First-principles data

Within r2SCAN, with a core hole, strontium iridium oxide (Sr$_{4}$Ir$_{6}$O$_{19}$) (No. 197) (element: O) is found to have a site-averaged oxygen 1s XPS binding energy calculated with a core hole of 528.70 eV and a largest O 1s core-level shift between any two sites of 1.70 eV.